Calculated properties

When HF2⁻ attack on an Al(NH2)2(NH3)-NHAl(NH2)2(NH3) cluster representing AlN with Al–N bond rupture in aqueous medium (3 additional explicit water molecules, 1 M etchant, pathway in which the metal first binds the incoming group) is calculated with PBE0-D3(BJ)/SMD//B3LYP-D4 (remark: this method missed its lab check; the metal has fewer neighbors than in many solids, so may react far more easily than its film; the metal may hold too few waters; ωB97M-V's barriers on metals are below measured ones; forms with a further bridge, which can be much lower, were left out), the ΔG‡ at 25 °C (maximum rise in G from the reactants or any prior minimum) is 46.9 kJ mol⁻¹ and the decadic logarithm of the Eyring–Polanyi rate per bond in s⁻¹ at 25 °C with etchant at 1 mol dm⁻³ is 4.6.

We ran PBE0-D3(BJ)/SMD//B3LYP-D4 on the aqueous cleavage of the Si-N bond of SiF3-N(SiH3)2 (a cluster model of silicon nitride) by HF (6 further explicit waters, etchant at 1 mol/L, an alternative to the lowest path found, associative path) (remark: this method missed its lab check; rough, as a constrained structure stands in for a saddle; ωB97M-V's Si-N barriers are far below those from measured etch rates) and found that its ΔG‡ at 25 °C (maximum rise in G from the reactants or any prior minimum) is 37.7 kJ mol⁻¹.

When the aqueous cleavage of the Si-O bond of SiF3-OSn(OH)3 (a cluster model of a silicate of Sn) by H3PO4 (3 further explicit waters, etchant at 1 mol/L, associative path) is calculated with r2SCAN-D4/SMD//B3LYP-D4 (remark: this method missed its lab check; the metal has fewer neighbors than in many solids, so may react far more easily than its film; the metal may hold too few waters; forms with a further bridge, which can be much lower, were left out), the ΔG‡ at 25 °C (maximum rise in G from the reactants or any prior minimum) is 38.3 kJ mol⁻¹ and the decadic logarithm of the Eyring–Polanyi rate per bond in s⁻¹ at 25 °C with etchant at 1 mol dm⁻³ is 6.1.

We ran LC-ωPBE-D3(BJ)/SMD//B3LYP-D4 on the aqueous cleavage of the Si-N bond of SiF3-N(SiH3)2 (a cluster model of silicon nitride) by water (helped by F⁻) (3 further explicit waters, etchant at 1 mol/L, an alternative to the lowest path found, associative path) (remark: this method missed its lab check; ωB97M-V's Si-N barriers are far below those from measured etch rates) and found that its ΔG‡ at 25 °C (maximum rise in G from the reactants or any prior minimum) is 39.5 kJ mol⁻¹.

We ran ωB97M-V/SMD//B3LYP-D4 on H3PO4 cleavage of the Si–O bond at a Si(OH)–O corner of an otherwise H-terminated Si4O6 cage, a SiO2 cluster model, in water (3 additional explicit water molecules, 1 M etchant, associative mechanism) (remark: this method missed its lab check) and found that its ΔG‡ at 25 °C (maximum rise in G from the reactants or any prior minimum) is 58.3 kJ mol⁻¹, its decadic logarithm of the Eyring–Polanyi rate per bond in s⁻¹ at 25 °C with etchant at 1 mol dm⁻³ is 2.6 and its log10 k_Eyring (second order, per bond, k in L mol⁻¹ s⁻¹, dilute limit, 25 °C) is 2.6.

We ran PBE0-D3(BJ)/SMD//B3LYP-D4 on the aqueous cleavage of the Si-F bond of Si(SiH3)3-F (a cluster model of silicon after a halogen's etch) by water (1 further explicit water, in pure water, direct path with no adduct) (remark: this method missed its lab check) and found that its ΔG‡ at 25 °C (maximum rise in G from the reactants or any prior minimum) is 97.3 kJ mol⁻¹ and its log10 of the pseudo-first-order Eyring rate constant per bond in s⁻¹ at 25 °C in pure water is -4.2.

We ran r2SCAN-D4/SMD//B3LYP-D4 on the aqueous cleavage of the Si-O bond of SiF-O at a corner of the cube Si8O12, whose other corners bear H (a cluster model of SiO2) by HF with H3O⁺ (with 3 extra water molecules treated explicitly, 1 mol L⁻¹ preassembled etchant, via an associative pathway) (remark: this method missed its lab check) and found that its ΔG‡ at 25 °C (maximum rise in G from the reactants or any prior minimum) is 75.3 kJ mol⁻¹ and its per-bond log10 TST rate (rate in s⁻¹) for 1 M preassociated etchant at T = 25 °C is -0.4.

We ran r2SCAN-D4/SMD//B3LYP-D4 on the reaction SiF3-SiH2PH2 + OH⁻ in water that cleaves the Si-Si bond (cluster model of P-doped silicon) (3 additional explicit water molecules, 1 M etchant, associative mechanism) (remark: this method missed its lab check) and found that its ΔG‡ at 25 °C (maximum rise in G from the reactants or any prior minimum) is 64.9 kJ mol⁻¹ and its decadic logarithm of the Eyring–Polanyi rate per bond in s⁻¹ at 25 °C with etchant at 1 mol dm⁻³ is 1.4.